Computed values

With HSE, we obtain for CaFe2SiP (100) in #107 (3.9 Å slab) (remark: doubtful: it includes the strain energy of another functional's geometry) a surface energy of 0.66 J/m².
Calculations on the (110) surface of SrScAgSSe2 in Cmcm (7.7 Å film) with MS1 (remark: doubtful: it includes the strain energy of another functional's geometry) yield a surface energy of 0.53 J/m².
With HSE, we obtain for MnPdNiGa (100) in #119 (3.8 Å slab) (remark: doubtful: it includes the strain energy of another functional's geometry) a surface energy of 1.38 J/m².
Calculations on Sr2Ag2ZrS5 (010) in #12 (3.9 Å slab) with HISS (remark: doubtful: it includes the strain energy of another functional's geometry) yield a surface energy of 0.40 J/m².
With HISS, we obtain for RbCoBiCl6 (11-20) in #149 (13.4 Å slab) (remark: doubtful: it includes the strain energy of another functional's geometry) a surface energy of 0.12 J/m².
Calculations on Sc3Ir2Zn (101) in #123 (6.1 Å slab) with r²SCAN+D3(BJ)-ATM yield a surface energy of 2.28 J/m².
Calculations on Hf3Mn2Fe (101) in #123 (11.8 Å slab) with GGA-PBEsol yield a surface energy of 2.50 J/m².
With GGA-PBEsol, we obtain for BaSr2RhO5 (100) in #71 (7.6 Å slab) a surface energy of 1.00 J/m².
Calculations on monoclinic AlNbO4 (110) (10.7 Å slab) with PET-OMAD-S (machine-learned potential) yield a surface energy of 0.91 J/m².
Calculations on WAlO4 (110) in #12 (4.8 Å slab) with r²SCAN yield a surface energy of 1.48 J/m².
With r²SCAN, we obtain for VMoSi (10-10) in #189 (11.5 Å slab) a surface energy of 2.62 J/m².
With PET-OMat-S (machine-learned potential), we obtain for La4SbSe2S (110) in #74 (6.1 Å slab) a surface energy of 0.45 J/m².